Calculated properties

TiF (space group F-43m), at 10 GPa / DFT (r2SCAN) (remark: doubtful: it includes the strain energy of another functional's geometry) / relative enthalpy ΔH vs. the P42/mmc polymorph: 312.8 meV/atom